First-principles data

Q: What does r2SCAN give for Au$_5$In$_4$Ge (P1, #1)?
A: The density of states at the Fermi level is 0.33 per eV per atom.

Task: estimate the r2SCAN+rVV10 result for Ba₂InBiAs (P2₁/m).
Answer: band center ε_6s − E$_F$ of occupied Bi states -10.94 eV, number of 6p electrons per bismuth atom in filled states 4.0, band center ε_6p − E$_F$ of occupied Bi states -2.20 eV, number of 4s electrons per arsenic atom in filled states 1.7, band center ε_4s − E$_F$ of occupied As states -10.20 eV and number of 4p electrons per arsenic atom in filled states 4.6

Q: What does r2SCAN give for Pa$_2$N$_3$H (C2/m, #12)?
A: The m$_e$* is 4.90 m0.

Q: What does r2SCAN give for MgPd$_4$Pt (Cmmm, #65)?
A: The ratio of absorption cross-section to particle volume for a small sphere suspended in water at wavelengths of 400 to 700 nm is 16 μm²/μm³ and the ratio of absorption cross-section to particle volume for a small sphere suspended in water at wavelengths of 700 to 1350 nm is 3.2 μm²/μm³.

Task: estimate the r2SCAN result for the 193Ir Mössbauer spectrum of Ni7IrZn4 (P-1).
Answer: Ir isomer shift δ (vs. Ir metal) 0.92 mm/s

Task: estimate the r2SCAN result for NdOs$_4$P$_{12}$ (Im-3, #204).
Answer: reflectivity (450 nm) 42 %, reflectivity (550 nm) 41 %, reflectivity (633 nm) 45 % and reflectivity (650 nm) 46 %

Task: estimate the r2SCAN result for Hg3AsO4 (P21/c).
Answer: calculated ∂E$_g$/∂(ln V) 1.78 eV and calculated direct-gap volume deformation potential a$_V$ 0.09 eV

Task: estimate the r2SCAN result for HfGa2Al3 (P-4m2).
Answer: heat of formation -0.22 eV per atom

Task: estimate the r2SCAN result for IrAu$_2$Zn$_8$ (Immm, #71).
Answer: Fermi-level DOS projected onto Ir 5d orbitals (per eV per Ir atom) 0.40, Fermi-level DOS projected onto Au 5d orbitals (per eV per Au atom) 0.043 and Fermi-level DOS projected onto Zn 3d orbitals (per eV per Zn atom) 0.006

Task: estimate the r2SCAN result for La$_6$CO$_3$N$_2$ (C2/m, #12).
Answer: density of states at the Fermi level 0.23 per eV per atom

Task: estimate the r2SCAN+U result for TlInNpBr6 (P42nm).
Answer: number of 6s electrons per thallium atom in filled states 2.0, occupied Tl 6s band center relative to the valence band maximum -4.01 eV, number of 6p electrons per thallium atom in filled states 0.7, number of 5s electrons per indium atom in filled states 1.9, occupied In 5s band center relative to the valence band maximum -2.26 eV and number of 5p electrons per indium atom in filled states 0.8

Task: estimate the r2SCAN+U result for CrWMoO$_6$ (P-31c, #163).
Answer: atomic volume 11.1 Å³/atom

Task: estimate the r2SCAN shifted to the HSE06 gap result for Y3Ga3Al2O12 (Ia-3d).
Answer: lowest photon energy with direct absorption coefficient α$_{dir}$ ≥ 10 μm⁻¹ 6.90 eV, linear absorption coefficient (direct transitions, 589 nm) 0.00 per μm and η$_{max}$ of an ideal 0.5 μm thick solar cell (direct transitions only) 0.0 %

Task: estimate the GW (G0W0@r2SCAN) result for As2Te2S (P-1).
Answer: calculated direct band gap 1.17 eV, Z(VBM) 0.75, QP renormalization factor Z$_{CBM}$ 0.77, calculated energy gap including spin-orbit interaction 0.99 eV and calculated E$_g$^dir (with SOC) 1.15 eV

Task: estimate the r2SCAN result for FeCo3Ir (C2/m).
Answer: magnitude of the spin contribution to the iron magnetic moment in the presence of SOC 3.01 μ_B, magnitude of the spin contribution to the cobalt magnetic moment in the presence of SOC 2.02 μ_B, magnitude of the spin contribution to the iridium magnetic moment in the presence of SOC 0.79 μ_B and total spin mag. moment incl. SO coupling 9.43 μB per formula unit

Task: estimate the r2SCAN+rVV10 result for Sn$_4$Se$_3$S (Pmn2$_1$, #31).
Answer: number of 5s electrons per tin atom in filled states 1.9, occupied Sn 5s band center relative to the valence band maximum -6.09 eV, number of 5p electrons per tin atom in filled states 1.7, number of 4p electrons per selenium atom in filled states 4.5, occupied Se 4p band center relative to the valence band maximum -3.36 eV and number of 3p electrons per sulfur atom in filled states 4.6